Calculated properties

HSE06 run on Nb2Pd9Sb (space group P4/mmm, No. 123), neutral C in an interstitial position (C_{i}), relative to the pure elements, supercell of 24 atoms (remark: doubtful: it includes the strain energy of another functional's geometry) finished: ΔEf = 1.59 eV
PBEsol+D3(BJ) run on AgCuAl2Te4 (space group I-42m, No. 121), (100) face, 6.1-Å-thick slab finished: theoretical direct band gap = 0.870 eV
r2SCAN+rVV10 run on ZrTe2 (space group P63mc, No. 186), two-dimensional (2D) nanosheet, layer count 3 (remark: doubtful: the result may have an error that comes from the set-up or the analysis) finished: WF = 5.00 eV
LDA run on Na2LiTlCl6 (space group R3, No. 146), neutral Li-on-Tl antisite defect (Li_{Tl}), relative to the pure elements, supercell of 40 atoms (remark: doubtful: it includes the strain energy of another functional's geometry) finished: ΔEf = 0.96 eV
r²SCAN run on LuCd8S9 (space group R3m, No. 160), well-separated dopants (remark: doubtful) finished: pair binding energy (negative = bound) = 0.315 eV
HSE06 run on MgAg2TeSe4 (space group Imma, No. 74), (110) face, 11.1-Å-thick slab finished: WF = 5.18 eV
r²SCAN run on Mg3BN3 (space group P63/m, No. 176) finished: mh* (harmonic average over directions) = 1.889 m_0
PBEsol+DMFT run on CaFe2SiP (space group I4mm), (100) surface, 3.9 Å film finished: largest lasting magnetic moment of any d shell in the paramagnetic regime = 1.517 μ_B, highest instantaneous on-site magnetic moment of the d electrons = 2.105 μ_B, quasiparticle mass renormalisation = 3.137
r²SCAN run on Ca5As4P4 (space group C2/m, No. 12), Sn at the As position (Sn_{As}), substituted fraction x = 1/8 (remark: doubtful: the moment doesn't fit the electron count, so bands are partly filled on this k-mesh) finished: net spin magnetic moment per cell = 0.778 μ_B, largest on-site spin moment = 0.149 μ_B
vdW-DF2 run on Ti2Pt3Cu3 (space group R32), Zn substituting for Pt, 1 in 12 (remark: doubtful: it includes the strain energy of another functional's geometry) finished: substitutional energy = 1.00 eV
PBEsol run on Hf2Nb2VC5 (space group R-3m, No. 166), Mo at the Nb position (Mo_{Nb}), substituted fraction x = 1/8 (remark: doubtful: the cells may differ in a second way, such as a distortion that only some of them made, so their differences needn't come from the stated change) finished: density of electronic states g(E) within roughly 0.4 eV on either side of the Fermi level = 0.308 states/eV per atom
rev-vdW-DF2 run on ordered Ba0.5Ca0.5NiSi (space group P4mm, No. 99), K at the Ba position (K_{Ba}), substituted fraction x = 1/4 (remark: doubtful: it includes the strain energy of another functional's geometry) finished: substitutional energy = 1.18 eV
PBEsol run on V2MoCo (space group Fm-3m) finished: density of electronic states g(E) within roughly 0.4 eV on either side of the Fermi level = 1.069 states/eV per atom, degree of spin polarisation around EF = 23.66 %, largest on-site spin moment = 0.708 μ_B
PBEsol+DMFT run on MnCuGa (space group P-6m2, No. 187) finished: largest lasting magnetic moment of any d shell in the paramagnetic regime = 3.082 μ_B, highest instantaneous on-site magnetic moment of the d electrons = 3.338 μ_B
HSE06 run on Cs2IBr3F2 (space group I4mm, No. 107) finished: alloy formation enthalpy from the P4/mmm parent compounds CsI2F and CsBr2F = -29.13 meV atom⁻¹
PBEsol run on NaRhSe2 (space group R-3m, No. 166) finished: Debye temperature from elastic constants = 267.6 K
LDA run on Mg2NiBr6 (space group C2/m), Te substituting for Br (next to 2 Mg and 1 Ni), 1 in 18 (remark: doubtful: it includes the strain energy of another functional's geometry) finished: substitutional energy = 2.61 eV
r2SCAN+SOC run on TaNb4Si3 (space group I4/mcm, No. 140), (100) face, 10.0-Å-thick slab finished: density of electronic states g(E) within roughly 0.2 eV on either side of the Fermi level = 0.736 states/eV per atom
vdW-DF2 run on Zr3Mn3Ge2Si, (10-10) thin film, about 11 Å thick, orientation given in the ordered crystal's axes, with tin in place of the outermost germanium finished: WF = 3.71 eV
PET-MAD-S 1.6 (machine-learned potential) run on Pt5PbSi (space group P4/mmm, No. 123), neutral Pt vacancy defect (Vac_{Pt}) (11-fold site), relative to the pure elements, supercell of 28 atoms finished: ΔEf = 1.08 eV
LDA run on Ga2AlBAs4 (space group Cm), (010) surface, 3.8 Å film (remark: doubtful: it includes the strain energy of another functional's geometry) finished: specific surface energy = 0.65 J/m²
PBEsol run on BaCuCrAs2 (space group I-4m2, No. 119) finished: bulk modulus K = 63 GPa
HSE06 run on ordered Mg0.5Hg0.5S (space group Cm, No. 8) finished: unit-cell parameter a = 13.59 Å, cell parameter along the b axis = 4.113 Å, lattice parameter c = 7.045 Å, density = 4.954 g/cm³, mean nearest-neighbour distance = 2.478 Å, angle β between the conventional lattice vectors a and c = 100.3 °
r²SCAN run on rhombohedral MoB2, In at the Mo position (In_{Mo}), x_In = 25% finished: unit-cell parameter a = 2.999 Å, lattice parameter c = 23.90 Å, ⟨dNN⟩ (dopant site, 10-fold coordination) = 2.892 Å, volumetric strain based on volume per atom = 13.40 %